Simulation summary

| Crystal | Symmetry | Theory | Static SHG d_max (parallel polarizations) [pm/V] | Powder average of the second-order non-linear coefficient d at zero frequency [pm/V] |
|---|---|---|---|---|
| orthorhombic NH₄H₂PO₄ | - | r2SCAN, static, by perturbation theory | 0.32 | 0.24 |
| NaGaGeSe₄ | I-4, tetragonal | r2SCAN, static, by perturbation theory | 26.44 | 19.35 |